With DFT-HSE06, we obtain for a Ga-on-Ge substitution (Ga_Ge) (site 1 of 3) in platinum nickel germanide Pt2Ni12Ge7 in P-6 (1 in every 14 substituted) a DOS near EF (about ±0.4 eV) of 0.292 states/eV per atom.
With DFT-PBEsol, we obtain for a Lu-on-Pt substitution (Lu_Pt) in platinum cobalt oxide PtCoO2 in R-3m (1 in every 7 substituted) a DOS near EF (about ±0.4 eV) of 0.289 states/eV per atom.
With N12, we obtain for intermetallic MgY3Rh8 in Cm a DOS near EF (about ±0.4 eV) of 0.824 states/eV per atom.
With BEEF-vdW, we obtain for a neutral Mo-on-Ag antisite (site 2 of 2) in Mo12PtAg2Al in P2/m (32-atom cell) a DOS near EF (about ±0.4 eV) of 0.802 states/eV per atom.
Calculations on intermetallic MnPdNiGa in I-4m2 with DFT-PBEsol yield a DOS near EF (about ±0.4 eV) of 0.461 states/eV per atom, a spin polarization P close to the Fermi level of -12.19 % and a maximum site-projected spin moment of 3.500 μ_B.
Calculations on a Pt-on-Rh substitution (Pt_Rh) (site 3 of 3) in intermetallic LaRh3 in C2/m (1 in every 27 substituted) with DFT-HSE06 yield a DOS near EF (about ±0.4 eV) of 0.640 states/eV per atom.
Calculations on a Mg-on-Sn substitution (Mg_Sn) in intermetallic BaAg2GaSn in P4/nmm (dopant: Mg, 12.5%) with DFT-HSE06 yield a DOS near EF (about ±0.4 eV) of 0.393 states/eV per atom.
With r2SCAN+D3(BJ), we obtain for a neutral Ta vacancy in TaPtTe5 in P21/m (28-atom cell) a DOS near EF (about ±0.4 eV) of 0.335 states/eV per atom.